Calculated properties

r²SCAN gives CaIr12B6 (R-3m) a Fermi-level density of states of 0.67 per eV per atom.

r²SCAN predicts that Cr2CoIr (I4/mmm) has a Fermi-level density of states of 1.00 per eV per atom.

r²SCAN predicts that Fe6Ga2C (P4/mmm) has a Fermi-level density of states of 0.50 per eV per atom.

r²SCAN predicts that Ca4GeAs (P4/mmm) has a Fermi-level density of states of 0.43 per eV per atom.

r²SCAN predicts that Ti3In2Al (P4/mmm) has a Fermi-level density of states of 0.54 per eV per atom.

r²SCAN gives LaCo2SbAs (P4/nmm) a Fermi-level density of states of 0.41 per eV per atom.

r²SCAN gives SrBiPtO6 (P312) a Fermi-level density of states of 0.43 per eV per atom.

r²SCAN predicts that V2Pd9Te (P4/mmm) has a Fermi-level density of states of 0.57 per eV per atom.

r²SCAN predicts that Ba2Au4In2Al (I4/mmm) has a Fermi-level density of states of 0.42 per eV per atom.

r²SCAN gives PtCu2Ga2 (C2/m) a Fermi-level density of states of 0.26 per eV per atom.

r²SCAN gives ScCo6Al5 (Cmmm) a Fermi-level density of states of 0.20 per eV per atom.

r²SCAN gives Ca2PtSi2 (C2/m) a Fermi-level density of states of 0.39 per eV per atom.